* LiZnCdGaSe4 [I-4]: DFT (r2SCAN) electron effective mass 0.17 m_e
* TiMoCo4Ag2 [P-4m2]: DFT (PBEsol) heat of formation 0.19 eV per atom
* Mn6GaSn [P4/mmm]: DFT (PBEsol) (remark: not the ground state; doubtful) lowest zone-center optical phonon frequency (negative if imaginary) 123.4 1/cm
* In2Al5P4As3 [R3m]: DFT (r2SCAN) a-axis length 4.008 Å, c 69.17 Å, calculated density 3.692 g/cm3, ⟨dNN⟩ 2.433 Å
* KBaBi [P-62m]: hybrid DFT (HSE06) heat of formation -0.80 eV per atom
* C6HF5O [Cc], -1% uniaxial strain along [100]: rVV10 electron effective mass 0.64 m_e
* Sb2Si3S9 [P6_3/m], +2% biaxial strain in the (0001) plane: HSE06+D3(BJ) computed smallest direct gap 2.875 eV
* C14H24N2NiO15P4 [C2/c], +2% biaxial strain in the (001) plane, other dimensions held: DFT-LDA magnetization M 0.03 μB/atom
* CHN5O3 [Cc]: evGW@r²SCAN computed bandgap 7.86 eV
* Na2MgCuF6 [R3]: DFT (PBEsol) heat of formation -2.54 eV per atom
* Ba2Bi2O5 [P2_1/c]: HLE17 photon energy at which the absorption coefficient reaches 10 μm⁻¹ 3.589 eV, optical reflectance for 589 nm light 14.78 %, 589 nm refractive index 2.249, 589 nm extinction coefficient 0.000, 193 nm refractive index 1.897, 193 nm extinction coefficient 1.285
* CdTi2C [R-3m]: DFT (r2SCAN) heat of formation -0.67 eV per atom
* CSe2 [Pnma]: r²SCAN+D3(BJ) electron effective mass 1.27 m_e
* Pt3CuAl2 [P3m1]: DFT-LDA heat of formation -0.51 eV per atom
* CsNbCl6 [R-3m]: DFT (r2SCAN) electron effective mass 1.19 m_e
* VSi4C4Sn [Cm]: DFT (PBEsol) average DOS within approximately ±0.2 eV of the Fermi level 0.258 states/eV per atom, spin polarisation of the electronic states near the Fermi level -74.45 %, largest local spin magnetic moment μ_spin 0.723 Bohr magnetons